First-principles data

| Formula | Case | Theory | Remark | ⟨E_d⟩ for any residual damage over 6 randomly chosen directions [eV] | Minimum threshold displacement energy E_d,min for any permanent damage, over 12 sampled recoil directions [eV] | Average E_d for Frenkel-pair formation, not necessarily of the PKA, over 6 random directions [eV] |
|---|---|---|---|---|---|---|
| Sb2Te3 | recoiling Sb atom, tetradymite structure, bonded to 6 Te, 140-atom cell at 0 K, at r2SCAN+rVV10's lattice | r2SCAN molecular dynamics | not checked against measurements | 15.1 | 4.19 | 16.1 |